Calculated properties

With r2SCAN+rVV10, we obtain for the reaction As-Se + NH3 → As-NH2 + H-Se of one molecule with one As-Se bond in amorphous As2Se3 (at one 2.41 Å bond picked as typical, with the attacked As bonded to 3 Se, and the leaving Se to 2 As at an angle of 94° to the bond, in the product) (remark: a learned potential made the glass) an internuclear distance r between the attacked arsenic and the leaving selenium of 2.99 angstrom, a distance between the attacked As and the N of the molecule of 1.87 angstrom, a N(molecule)–H(transferred) distance of 3.16 angstrom and an internuclear distance r from the migrating H to the leaving-group Se of 1.48 angstrom.